Computed values

1. Co2NiAl (space group R3m), (11-20) surface, 6.4 Å film: PBEsol average nearest-neighbor distance ⟨dNN⟩ 2.361 Å, separation of the film's two opposite outermost atomic planes 5.724 Å, minimum atomic pair distance r_min 2.289 Å
2. BaIrIn2 (space group Cmcm), (110) surface, 8.2 Å film: r2SCAN average nearest-neighbor distance ⟨dNN⟩ 2.800 Å, separation of the film's two opposite outermost atomic planes 6.626 Å, minimum atomic pair distance r_min 2.665 Å